Formula, Symmetry, Theory, Density [g cm⁻³], ΔE vs. competing phases [meV per atom], Cohesive energy [eV per atom], Electronic density of states at the Fermi level N(EF) [per eV per atom]
Gd3Co13Ni2, "P6/mmm, hexagonal", r²SCAN, 9.04, 28, 4.69, 0.93